{"compound": "NiAs-type IrSn (11-20) surface", "system": "t_film = 8.1 Å", "method": "PBE", "surface energy [J/m2]": 1.40}
{"compound": "lead tin telluride (Pb4SnTe5)", "space_group": "R-3m, rhombohedral", "system": "(11-20) surface, t_film = 6.8 Å", "method": "r2SCAN", "surface energy [J/m2]": 0.47}
{"compound": "rutile vanadium dioxide (001) surface", "system": "t_film = 4.2 Å", "method": "SevenNet-0 (machine-learned potential)", "surface energy [J/m2]": 1.42}
{"compound": "monoclinic Li2ZrO3", "space_group": "C2/c", "system": "(010) surface, 13.6 Å film", "method": "r2SCAN", "remark": "doubtful: it includes the strain energy of another functional's geometry", "surface energy [J/m2]": 2.57}
{"compound": "titanium aluminide (TiAl)", "space_group": "P4/nmm, tetragonal", "system": "(100) surface, t_film = 9.8 Å", "method": "r2SCAN+rVV10", "remark": "doubtful: it includes the strain energy of another functional's geometry", "surface energy [J/m2]": 1.98}
{"compound": "calcium nitride chloride (Ca2NCl)", "space_group": "R-3m, rhombohedral", "system": "(11-20) surface, t_film = 10.9 Å", "method": "PBE", "remark": "doubtful: it includes the strain energy of another functional's geometry", "surface energy [J/m2]": 0.93}
{"compound": "TiNbC2", "space_group": "R-3m", "system": "(10-10) surface, 3.6 Å film", "method": "r2SCAN+rVV10", "remark": "doubtful: it includes the strain energy of another functional's geometry", "surface energy [J/m2]": 3.23}
{"compound": "strontium tin phosphide (SrSnP)", "space_group": "P4/nmm, tetragonal", "system": "(100) surface, t_film = 6.5 Å", "method": "PBEsol", "surface energy [J/m2]": 0.74}
{"compound": "Ba3Sr", "space_group": "Fm-3m", "system": "(110) surface, 6.8 Å film", "method": "PBEsol", "surface energy [J/m2]": 0.36}
{"compound": "rutile germanium dioxide (001) surface", "system": "t_film = 7.3 Å", "method": "SCAN", "remark": "doubtful: it includes the strain energy of another functional's geometry", "surface energy [J/m2]": 2.59}
{"compound": "zinc oxide (ZnO)", "space_group": "F-43m, cubic", "system": "(110) surface, t_film = 8.2 Å", "method": "PBE+D3(BJ)+U", "remark": "doubtful: it includes the strain energy of another functional's geometry", "surface energy [J/m2]": 1.20}
{"compound": "Nb5CN4 (110) surface", "space_group": "I4/m, tetragonal", "system": "t_film = 19.7 Å", "method": "SevenNet-0 (machine-learned potential)", "surface energy [J/m2]": 1.00}
{"compound": "In2Bi", "space_group": "P63/mmc", "system": "(11-20) surface, 11.0 Å film", "method": "LDA", "remark": "doubtful: it includes the strain energy of another functional's geometry", "surface energy [J/m2]": 0.50}
{"compound": "magnesium cadmium sulfide (MgCdS2)", "space_group": "R-3m, rhombohedral", "system": "(11-20) surface, t_film = 3.8 Å", "method": "PBE", "surface energy [J/m2]": 0.47}
{"compound": "C40 NbSi2", "space_group": "P6222", "system": "(0001) surface, 8.8 Å film", "method": "PW91", "remark": "doubtful: it includes the strain energy of another functional's geometry", "surface energy [J/m2]": 2.15}
{"compound": "NbRu2Al", "space_group": "P4/mmm", "system": "(110) surface, 6.6 Å film", "method": "PW91", "remark": "doubtful: it includes the strain energy of another functional's geometry", "surface energy [J/m2]": 2.29}
{"compound": "zinc-blende indium phosphide (110) surface", "space_group": "F-43m, cubic", "system": "t_film = 6.2 Å", "method": "PET-OMat-S (machine-learned potential)", "surface energy [J/m2]": 0.62, "experimental value": "surface energy = 0.86 J/m² (single crystal, (110) face, indentation bend fracture)"}
{"compound": "alpha-CV2 (010) surface", "system": "t_film = 5.7 Å", "method": "PET-OMAD-S (machine-learned potential)", "surface energy [J/m2]": 3.49}
{"compound": "PbSnSSe (11-20) surface", "space_group": "R3m, rhombohedral", "system": "t_film = 4.3 Å", "method": "PET-OMat-S (machine-learned potential)", "surface energy [J/m2]": 0.13}
{"compound": "zirconium titanium silicide (ZrTiSi2)", "space_group": "Pmn2_1, orthorhombic", "system": "(100) surface, t_film = 5.6 Å", "method": "PBE", "surface energy [J/m2]": 1.81}
{"compound": "NaCl-type yttrium monoselenide (001) surface", "system": "t_film = 11.4 Å", "method": "PET-OMAD-S (machine-learned potential)", "surface energy [J/m2]": 0.49}
{"compound": "strontium aluminum silicide (SrAl2Si2)", "space_group": "P-3m1, trigonal", "system": "(11-20) surface, t_film = 4.2 Å", "method": "PBE", "remark": "doubtful: it includes the strain energy of another functional's geometry", "surface energy [J/m2]": 0.86}
{"compound": "LiSbSe2 (010) surface", "space_group": "Cm, monoclinic", "system": "t_film = 8.4 Å", "method": "PET-MAD-S 1.6 (machine-learned potential)", "surface energy [J/m2]": 0.25}
{"compound": "zinc sulfide (ZnS)", "space_group": "R3m, rhombohedral", "system": "(11-20) surface, t_film = 9.6 Å", "method": "Stillinger-Weber (force field)", "surface energy [J/m2]": 1.19}
{"compound": "hafnium zirconium nitride (HfZrN2)", "space_group": "P4/mmm, tetragonal", "system": "(110) surface, t_film = 6.8 Å", "method": "PET-OMat-S (machine-learned potential)", "surface energy [J/m2]": 1.13}
{"compound": "tantalum molybdenum nitride (TaMoN2)", "space_group": "P6_3/mmc, hexagonal", "system": "(11-20) surface, t_film = 5.8 Å", "method": "PBE", "surface energy [J/m2]": 2.40}
{"compound": "AlGaMgO4", "space_group": "R3m", "system": "(11-20) surface, 4.8 Å film", "method": "SCAN", "remark": "doubtful: it includes the strain energy of another functional's geometry", "surface energy [J/m2]": 1.03}
{"compound": "MnP-type platinum monogermanide (010) surface", "system": "t_film = 7.4 Å", "method": "PBEsol", "surface energy [J/m2]": 1.39}
{"compound": "ZrSiC2", "space_group": "P63mc", "system": "(10-10) surface, 5.7 Å film", "method": "PBE", "remark": "doubtful: it includes the strain energy of another functional's geometry", "surface energy [J/m2]": 1.28}
{"compound": "indium gallium aluminum antimonide (InGa2AlSb4)", "space_group": "R3m, rhombohedral", "system": "(11-20) surface, t_film = 6.6 Å", "method": "PBE", "remark": "doubtful: it includes the strain energy of another functional's geometry", "surface energy [J/m2]": 0.44}
{"compound": "PdAg2ZnAl4", "space_group": "Amm2", "system": "(010) surface, 4.5 Å film", "method": "PET-OMAD-S (machine-learned potential)", "surface energy [J/m2]": 1.22}
{"compound": "indium (In)", "space_group": "I4/mmm, tetragonal", "system": "(001) surface, t_film = 6.8 Å", "method": "LDA", "remark": "doubtful: it includes the strain energy of another functional's geometry", "surface energy [J/m2]": 0.55, "experimental value": "In (I4/mmm): mean surface energy = 0.674 J/m² (high temperature, near melting point)"}